{"formula": "Li2CaZrAs4", "sg": "P4mm, #99", "xc": "LAK", "calculated band-gap energy [eV]": 0.00}
{"formula": "Ta3Nb2Ni", "sg": "Cmmm, #65", "xc": "SCAN+rVV10", "average DOS within approximately ±0.2 eV of the Fermi level [states/eV per atom]": 0.894}
{"formula": "KInBr3", "sg": "R-3", "case": "on the lattice of KInCl3", "xc": "PBEsol", "elastic modulus C11 [GPa]": 40.24, "elastic modulus C12 [GPa]": 47.79, "elastic modulus C13 [GPa]": 31.27, "elastic modulus C33 [GPa]": 22.55, "elastic modulus C44 [GPa]": -35.28}
{"formula": "CoNi2Zn", "sg": "P4/mmm, #123", "xc": "WC", "average DOS within approximately ±0.2 eV of the Fermi level [states/eV per atom]": 0.867, "Fermi-surface average of vF [10⁵ m/s]": 3.034, "spin polarization ratio near the Fermi energy [%]": -57.53, "max. atomic spin moment ms [μB]": 1.703}